Calculated properties

compound & symmetry & system & theory & E_f [eV] \\
\hline
cubic V₃Cr₅ & Im3̄m & neutral vanadium vacancy, 32-atom cell, Cr-rich & PBEsol & 3.95 \\